Calculated properties

At the hybrid DFT (HSE06) level, Ge2O (space group P-3m1, trigonal) shows a density of states within about 0.2 eV of the Fermi level of 0.302 states/eV per atom and a mean Fermi velocity of 11.30 10⁵ m/s.